Computed values

At the transition-state theory on optB88-vdW//r²SCAN+rVV10 level, the reaction O-H* + Ru(PhEt)(Et-chd) → O-Ru(PhEt)(Et-chd·H)* (Ru(PhEt)(Et-chd) = (1-ethyl-1,4-cyclohexadiene)(ethylbenzene)ruthenium) at a full inhibitor layer of trimethoxy(propyl)silane (bound by Si(nPr)(OMe)3 + H* → SiC5H13O2* + CH4O; 2.8 per nm²) on amorphous SiO<sub>2</sub> surface with an OH density of 4.1 nm⁻² (cell footprint 1.45 nm², gas pressure set to 10 Pa) (remark: not checked against measurements; a structure isn't fully relaxed; crowded by its periodic images; from a constrained structure, not a true saddle; one patch of a glass that a learned potential made; the final products' energy is unknown; the slab has a lower form; with estimated vibrations) shows a log₁₀ of the net reaction rate per surface site (s⁻¹) at 150 °C, side reactions ignored of -67.7, a log₁₀ of the net reaction rate per surface site (s⁻¹) at 250 °C, side reactions ignored of -55.2 and a log₁₀ of the net reaction rate per surface site (s⁻¹) at 350 °C, side reactions ignored of -46.7.

At the transition-state theory on optB88-vdW//r²SCAN+rVV10 level, the reaction B2H6 → B2H6* (in which its B-H bond parts) on amorphous Si3N4 with 4.3 NH2 and 4.3 NH per nm² (1.16 nm² cell, gas at 10 Pa) (remark: r2SCAN+rVV10 missed its lab check on sticking probabilities; its edge-sharing tetrahedra may be unusually reactive; one patch of a glass that a learned potential made; other bonds change too; the product can fall back, so it assumes a further step that takes 1 s; the slab has a lower form) shows a log₁₀ of the net reaction rate per surface site (s⁻¹) at 150 °C, side reactions ignored of -0.9, a log₁₀ of the net reaction rate per surface site (s⁻¹) at 250 °C, side reactions ignored of -3.0, a log₁₀ of the net reaction rate per surface site (s⁻¹) at 350 °C, side reactions ignored of -4.4 and a log₁₀ of the net reaction rate per surface site (s⁻¹) at 450 °C, side reactions ignored of -5.4.

According to transition-state theory on r²SCAN+rVV10, the reaction [C2H3O2]* + Ta(NMe2)5 → NMe2* + [C2H3O2]Ta(NMe2)4* (Ta(NMe2)5 = pentakis(dimethylamido)tantalum) at a full inhibitor layer of acetic acid (bound by AcOH → C2H3O2* + ½ H2; 7.6 per nm²), less one molecule per cell, on bare Ru(0001) surface (cell footprint 1.57 nm², gas pressure set to 10 Pa) (remark: not checked against measurements; from a constrained structure, not a true saddle; the final products' energy is unknown; with estimated vibrations) has a log₁₀ of the net reaction rate per surface site (s⁻¹) at 150 °C, side reactions ignored of -36.4, a log₁₀ of the net reaction rate per surface site (s⁻¹) at 250 °C, side reactions ignored of -30.8 and a log₁₀ of the net reaction rate per surface site (s⁻¹) at 350 °C, side reactions ignored of -26.9.